## η-AuSn4 [No. 68]
LDA results
density of states within about 0.4 eV of the Fermi level: 0.429 states/eV per atom

## WSTe, Mo incorporated on the W sublattice (Mo(W)) (6-fold site) in a sheet, on 1 of 12 sublattice sites
HISS results
electron affinity: 3.59 eV

## Cs2IrOCl5 [Cmcm]
HSE06 results
lattice constant a: 7.210 Å
lattice constant b: 17.15 Å
lattice constant c: 8.769 Å
density: 3.990 g/cm³
mean distance to the nearest neighbour: 2.506 Å
shortest distance between two atoms: 1.762 Å

## Pd3NiSb8 [No. 148], (0001) facet, 11.1 Å thin film
OFR2 results
density of states within about 0.2 eV of the Fermi level: 0.430 states/eV per atom

## MoCo2Ni [No. 119], (100) facet, 5.3 Å thin film
PBEsol results
density of states within about 0.2 eV of the Fermi level: 1.406 states/eV per atom
spin polarisation near the Fermi level: -31.89 %
largest spin moment on one atom: 1.480 μB

## monoclinic ZrO2 [P21/c], V substituting for Zr, 1 in 8
HLE16 results
remark: doubtful: differences from other cells or methods may come from unequal k-meshes, smearings or other settings
largest spin moment on one atom: 1.347 μB

## Hf6CN5 [No. 65]
PET-MAD-S 1.6 (machine-learned potential) results
lowest optical phonon at the zone centre (negative if imaginary): 105.5 cm⁻¹

## cubic CaSiO3 perovskite, Ir incorporated on the Ca sublattice (Ir(Ca)), on 1 of 7 sublattice sites
r2SCAN results
lattice constant a: 3.579 Å
mean distance from the doped site to its 12 nearest neighbours: 2.550 Å
change in volume per atom: 0.341 %

## In3Ga3P5As [No. 156], neutral P monovacancy (V(P)) (site 4 of 5), 36-site supercell, all Δμ = 0 relative to the elemental phases
LDA results
remark: doubtful: it includes the strain energy of another functional's geometry
formation energy: 2.72 eV

## Y3AuZn2 [No. 164]
r2SCAN results
lattice constant a: 5.045 Å
lattice constant c: 6.198 Å
density: 7.225 g/cm³
mean distance to the nearest neighbour: 3.037 Å
shortest distance between two atoms: 3.021 Å

## MnS2, Fe incorporated on the Mn sublattice (Fe(Mn)) in a sheet, dopant: Fe, 8.33%
r2SCAN results
height between the outermost atoms: 2.617 Å
mean distance from the doped site to its 6 nearest neighbours: 2.306 Å
change in area per atom: -0.378 %

## YRh4Ge2 [P42/mnm], (001) surface, 3.8 Å film
PBEsol results
surface energy: 1.95 J/m2

## Ca2TiIr3 [No. 194], neutral Ti monovacancy (V(Ti)), 36-atom supercell
PBEsol results
density of states within about 0.4 eV of the Fermi level: 0.713 states/eV per atom

## Zr8CO3 [No. 12], neutral C interstitial (C(i)), 36-site supercell, all Δμ = 0 relative to the elemental phases
PBEsol results
formation energy: -1.70 eV

## β-MgMoO4, P incorporated on the Mg sublattice (P(Mg)) (site 1 of 2), dopant: P, 25%
r2SCAN results
remark: doubtful: two programs disagree under PBEsol
largest spin moment on one atom: 0.428 μB

## In3AsSb2 [No. 8], Te incorporated on the Sb sublattice (Te(Sb)) (next to 5 In and 1 Sb), on 1 of 8 sublattice sites
vdW-DF-C09 results
density of states within about 0.4 eV of the Fermi level: 0.360 states/eV per atom

## Nb2W6Mo3 [No. 12], (110) facet, 4.4 Å thin film
r2SCAN results
work function: 4.28 eV

## In5P3As2 [No. 12], Ge incorporated on the P sublattice (Ge(P)) (site 2 of 2), on 1 of 9 sublattice sites
r2SCAN-L results
density of states within about 0.4 eV of the Fermi level: 0.477 states/eV per atom

## FePt3Ni3 [No. 160], (11-20) facet, 6.6 Å thin film
PBEsol results
remark: doubtful: the cell isn't fully relaxed
work function: 4.86 eV

## USbTe [P4/nmm], Hf substituting for U, 1 in 8
HSE06 results
density of states within about 0.4 eV of the Fermi level: 0.331 states/eV per atom
spin polarisation near the Fermi level: 45.55 %
net spin moment of the cell: 19.68 μB
largest spin moment on one atom: 2.687 μB

## SiGeO4 [C2221]
PBEsol results
hole mass (harmonic mean over directions): 2.587 m_e
energy of mixing from SiO2 and GeO2 in the P212121 structure: 13.58 meV/atom

## 2H-NbS2, Ni incorporated on the Nb sublattice (Ni(Nb)), on 1 of 8 sublattice sites
r2SCAN results
remark: doubtful: the cells may differ in a second way, such as a distortion that only some of them made, so their differences needn't come from the stated change
density of states within about 0.4 eV of the Fermi level: 0.510 states/eV per atom

## MgV2O4 [I41/amd], Sn substituting for V, 1 in 8
HSE06 results
remark: not the ground state
net spin moment of the cell: 15 μB
largest spin moment on one atom: 2.096 μB

## Ca2TiPt3Si4 [No. 115], neutral Si monovacancy (V(Si)) (site 2 of 3), 40-atom supercell
r2SCAN results
mean outward shift of the defect site's first shell of neighbours: 0.061 Å
largest shift of a host atom: 0.080 Å

## Ti6CN [No. 163], neutral N on the C site (N(C)), 48-site supercell, all Δμ = 0 relative to the elemental phases
PBEsol results
formation energy: -2.50 eV

## CaZrO3, (010)-oriented film, film thickness ~10 Å, plane indexed on the ordered lattice
PBEsol results
ionization energy: 3.21 eV

## SrRh2Bi2 [No. 11], (100) facet, 9.6 Å thin film
LDA (VWN) results
remark: doubtful: it includes the strain energy of another functional's geometry
surface energy: 0.83 J/m2

## KLiZnTe2 [C2/m], (100) surface, 6.0 Å film
SCAN+rVV10 results
ionization energy: 3.94 eV

## ZrP2O6F2 [P-3m1], sheet, 1 layer
rVV10 results
electron affinity: 3.88 eV

## CaBiO2I [No. 107], (100) facet, 8.0 Å thin film
r2SCAN+D3(BJ) results
surface energy: 0.73 J/m2

## ScFeSi [I4/mmm], (100) surface, 7.7 Å film
r2SCAN results
remark: doubtful
surface energy: 1.94 J/m2

## Sn5Ge4Si3 [No. 8], Tl incorporated on the Sn sublattice (Tl(Sn)) (next to 1 Ge and 3 Sn), on 1 of 15 sublattice sites
r2SCAN+rVV10+SOC results
remark: doubtful: it includes the strain energy of another functional's geometry
substitution energy: 0.62 eV